Simulation summary

We ran DFT-r2SCAN on rhombohedral MgNi3Si6 (No. 166) and found that its highest phonon energy ħω_max is 53 meV.